compound; symmetry; case; theory; result
BiCrMoO6; No. 33; -; r2SCAN+U; net magnetic moment 0.00 μB/atom
Nb6Bi2O; No. 115; -; r2SCAN+rVV10; net magnetic moment 0.00 μB/atom
Ag2Te17; No. 5; (20-1) surface plane; r2SCAN+rVV10; surface energy 0.24 J/m2
Sc3BC3; No. 63; -; DFT-r2SCAN; volume 12.3 Å³/atom
Co3Mn3Ge2Te4; P-6m2; -; DFT-r2SCAN; computed band gap 0.00 eV
KTaO2; P63/mmc; -; DFT-r2SCAN; net magnetic moment 0.00 μB/atom
ZnTiN2; P3m1; -; DFT-r2SCAN; "density 5.54 g/cm³; cohesive energy 4.95 eV/atom"
NdO(OH); No. 4; (100) surface plane; r2SCAN+rVV10; surface energy 0.65 J/m2